DFT results

formula, space group, system, theory, remark, result
MgSc2Sn2, "P4/mbm, tetragonal", lattice parameters set to MgSc2Ge2 values, r2SCAN meta-GGA, -, average nearest-neighbour interatomic distance 2.711 Å; Sn-site bond length averaged over the 9 nearest neighbours 2.813 Å
BaAu2AlGa, "Pmm2, orthorhombic", applied [010]–[001] shear of +2.4%, r2SCAN meta-GGA, -, average nearest-neighbour interatomic distance 2.799 Å; shortest Au nearest-neighbour distance 2.610 Å; maximum distance from Au to its first-shell neighbors 2.712 Å
MoO3-II, P21/m, +1.5% shear strain between [100] and [010], r²SCAN+rVV10, -, average nearest-neighbour interatomic distance 1.759 Å; shortest O nearest-neighbour distance 1.674 Å; maximum distance from O to its first-shell neighbors 1.943 Å
BaCdPt, P4/nmm, -, DFT (PBEsol), doubtful, average nearest-neighbour interatomic distance 2.990 Å; unit-cell parameter c 7.956 Å; Cd-site bond length averaged over the 4 nearest neighbours 2.845 Å
Au2InAsSe4, "I-4, tetragonal", lattice parameters set to Au2GaAsSe4 values, HSE06 hybrid DFT, -, average nearest-neighbour interatomic distance 2.563 Å; In-site bond length averaged over the 4 nearest neighbours 2.575 Å
Fe6GaSn, "P-6m2, hexagonal", lattice parameters set to Fe6GaGe values, r2SCAN meta-GGA, -, average nearest-neighbour interatomic distance 2.480 Å; Sn-site bond length averaged over the 12 nearest neighbours 2.618 Å
BaCuGa3, "I4mm, tetragonal", "ε_biax = +2.4% in the (001) plane, all other strains zero", r2SCAN meta-GGA, -, average nearest-neighbour interatomic distance 2.761 Å; shortest Cu nearest-neighbour distance 2.570 Å; maximum distance from Cu to its first-shell neighbors 2.671 Å
Gd3SnC, Pm-3m, on the lattice of Gd3SnO, DFT (PBEsol), -, average nearest-neighbour interatomic distance 2.579 Å; C-site bond length averaged over the 6 nearest neighbours 2.382 Å
Zr2OF5, "Imm2, orthorhombic", lattice parameters set to Ti2OF5 values, r2SCAN meta-GGA, -, average nearest-neighbour interatomic distance 2.023 Å; Zr-site bond length averaged over the 6 nearest neighbours 2.050 Å
SnPdTe3Se, "P3m1, trigonal", "ε_biax = +1.5% in the (0001) plane, all other strains zero", r2SCAN meta-GGA, -, average nearest-neighbour interatomic distance 2.824 Å; shortest Te nearest-neighbour distance 2.711 Å; maximum distance from Te to its first-shell neighbors 3.631 Å
Sb2Se2Te, "R-3m, rhombohedral", "under uniaxial strain of +2% in the [11-20] direction, other dimensions fixed", HSE06+D3, -, average nearest-neighbour interatomic distance 2.852 Å; shortest Te nearest-neighbour distance 3.137 Å; maximum distance from Te to its first-shell neighbors 3.141 Å
SrRuO3, "Imma, orthorhombic", "ε_biax = +2% in the (010) plane, all other strains zero", r2SCAN meta-GGA, -, average nearest-neighbour interatomic distance 2.114 Å; shortest Ru nearest-neighbour distance 1.989 Å; maximum distance from Ru to its first-shell neighbors 2.030 Å
Pb2Hg2S3Te, "Pmmm, orthorhombic", lattice parameters set to Cd2Hg2S3Te values, r2SCAN meta-GGA, -, average nearest-neighbour interatomic distance 2.769 Å; Pb-site bond length averaged over the 6 nearest neighbours 2.833 Å
Li9BiSb2, "Immm, orthorhombic", "ε_biax = +1.5% in the (001) plane, all other strains zero", HSE06 hybrid DFT, -, average nearest-neighbour interatomic distance 2.844 Å; shortest Li nearest-neighbour distance 2.833 Å; maximum distance from Li to its first-shell neighbors 3.418 Å
TaAs2, "C2/m, monoclinic", applied [010]–[001] shear of +1.5%, r2SCAN meta-GGA, -, average nearest-neighbour interatomic distance 2.599 Å; shortest As nearest-neighbour distance 2.432 Å; maximum distance from As to its first-shell neighbors 2.893 Å
NaLi2Rh3Se6, "R-3, rhombohedral", lattice parameters set to NaLi2Rh3S6 values, HSE06 hybrid DFT, -, average nearest-neighbour interatomic distance 2.483 Å; Se-site bond length averaged over the 6 nearest neighbours 2.547 Å